{"compound": "K₃CdNi₂F₉", "space_group": "P-3m1", "method": "r2SCAN+U", "remark": "has imaginary modes", "phonon ω_min (imaginary modes negative) [cm^-1]": -39, "upper limit of the phonon spectrum [cm^-1]": 550}
{"compound": "Hg₄Te₂SeS", "space_group": "I-42m", "method": "r2SCAN+rVV10", "remark": "has imaginary modes", "phonon ω_min (imaginary modes negative) [cm^-1]": -14}
{"compound": "LaYIrO₆", "space_group": "P-31c", "method": "DFT-r2SCAN", "remark": "has imaginary modes", "phonon ω_min (imaginary modes negative) [cm^-1]": -32, "upper limit of the phonon spectrum [cm^-1]": 716}
{"compound": "BaCaLaBiO₆", "space_group": "P4₂/nnm", "method": "DFT-r2SCAN", "remark": "has imaginary modes", "phonon ω_min (imaginary modes negative) [cm^-1]": -113, "upper limit of the phonon spectrum [cm^-1]": 640}
{"compound": "CuV₄O₁₁", "space_group": "Cm", "method": "DFT-r2SCAN", "remark": "has imaginary modes", "phonon ω_min (imaginary modes negative) [cm^-1]": -90, "upper limit of the phonon spectrum [cm^-1]": 1034, "zone-center wavenumber νLO of the highest longitudinal mode [cm^-1]": 1034}
{"compound": "SmZn3P3", "space_group": "P63/mmc", "method": "DFT-r2SCAN", "remark": "has imaginary modes", "phonon ω_min (imaginary modes negative) [cm^-1]": -19}
{"compound": "Cs2Pt", "space_group": "P63/mmc", "method": "DFT-r2SCAN", "remark": "has imaginary modes", "phonon ω_min (imaginary modes negative) [cm^-1]": -26, "upper limit of the phonon spectrum [cm^-1]": 92, "zone-center wavenumber νLO of the highest longitudinal mode [cm^-1]": 86}
{"compound": "Sr₂CuInO₃S", "space_group": "P4/nmm", "method": "DFT-r2SCAN", "remark": "has imaginary modes", "phonon ω_min (imaginary modes negative) [cm^-1]": -91, "upper limit of the phonon spectrum [cm^-1]": 733, "zone-center wavenumber νLO of the highest longitudinal mode [cm^-1]": 686}
{"compound": "FeZrCl6", "space_group": "C2/c", "method": "r2SCAN+U+rVV10", "remark": "has imaginary modes", "phonon ω_min (imaginary modes negative) [cm^-1]": -193, "upper limit of the phonon spectrum [cm^-1]": 358}
{"compound": "SrZnF₄", "space_group": "Cmc2₁", "method": "DFT-r2SCAN", "remark": "has imaginary modes", "phonon ω_min (imaginary modes negative) [cm^-1]": -29, "upper limit of the phonon spectrum [cm^-1]": 519, "zone-center wavenumber νLO of the highest longitudinal mode [cm^-1]": 506}
{"compound": "BaBiSe₂F", "space_group": "P4/nmm", "method": "r2SCAN+rVV10", "remark": "has imaginary modes", "phonon ω_min (imaginary modes negative) [cm^-1]": -77, "upper limit of the phonon spectrum [cm^-1]": 352, "zone-center wavenumber νLO of the highest longitudinal mode [cm^-1]": 352}
{"compound": "Mo2S3", "space_group": "P21/m", "method": "DFT-r2SCAN", "remark": "has imaginary modes", "phonon ω_min (imaginary modes negative) [cm^-1]": -133, "upper limit of the phonon spectrum [cm^-1]": 479}
{"compound": "Bi₁₆O₂₅", "space_group": "I-42m", "method": "DFT-r2SCAN", "remark": "has imaginary modes", "phonon ω_min (imaginary modes negative) [cm^-1]": -367}
{"compound": "SrZrO₃", "space_group": "Cmcm", "method": "DFT-r2SCAN", "remark": "has imaginary modes", "phonon ω_min (imaginary modes negative) [cm^-1]": -82, "upper limit of the phonon spectrum [cm^-1]": 800}
{"compound": "Cu₂O", "space_group": "Cmcm", "method": "DFT-r2SCAN", "remark": "has imaginary modes", "phonon ω_min (imaginary modes negative) [cm^-1]": -23, "upper limit of the phonon spectrum [cm^-1]": 697, "zone-center wavenumber νLO of the highest longitudinal mode [cm^-1]": 697}
{"compound": "CaLa₂CrO₆", "space_group": "P-1", "method": "r2SCAN+U", "remark": "has imaginary modes", "phonon ω_min (imaginary modes negative) [cm^-1]": -71, "upper limit of the phonon spectrum [cm^-1]": 700}
{"compound": "paraelectric LiNbO₃", "method": "DFT-r2SCAN", "remark": "has imaginary modes", "phonon ω_min (imaginary modes negative) [cm^-1]": -215, "upper limit of the phonon spectrum [cm^-1]": 883}
{"compound": "SrMo₂(PO₄)₃", "space_group": "P-1", "method": "r2SCAN+U", "remark": "has imaginary modes", "phonon ω_min (imaginary modes negative) [cm^-1]": -34, "upper limit of the phonon spectrum [cm^-1]": 1239, "zone-center wavenumber νLO of the highest longitudinal mode [cm^-1]": 1239}
{"compound": "Sr₂HfIrO₆", "space_group": "C2/m", "method": "DFT-r2SCAN", "remark": "has imaginary modes", "phonon ω_min (imaginary modes negative) [cm^-1]": -45}
{"compound": "AgIn(SeO4)2", "space_group": "R-3", "method": "DFT-r2SCAN", "remark": "has imaginary modes", "phonon ω_min (imaginary modes negative) [cm^-1]": -28, "upper limit of the phonon spectrum [cm^-1]": 960, "zone-center wavenumber νLO of the highest longitudinal mode [cm^-1]": 960}
{"compound": "AgAuF₂", "space_group": "R-3m", "method": "DFT-r2SCAN", "remark": "has imaginary modes", "phonon ω_min (imaginary modes negative) [cm^-1]": -14}
{"compound": "Sr2CoWO6", "space_group": "P-1", "method": "r2SCAN+U", "remark": "has imaginary modes", "phonon ω_min (imaginary modes negative) [cm^-1]": -43, "upper limit of the phonon spectrum [cm^-1]": 842}
{"compound": "TlAl(SO₄)₂", "space_group": "P-3m1", "method": "DFT-r2SCAN", "remark": "has imaginary modes", "phonon ω_min (imaginary modes negative) [cm^-1]": -140, "upper limit of the phonon spectrum [cm^-1]": 1307}
{"compound": "CaCo3(CO3)4", "space_group": "P1", "method": "r2SCAN+U", "remark": "has imaginary modes", "phonon ω_min (imaginary modes negative) [cm^-1]": -29, "upper limit of the phonon spectrum [cm^-1]": 1598, "zone-center wavenumber νLO of the highest longitudinal mode [cm^-1]": 1590}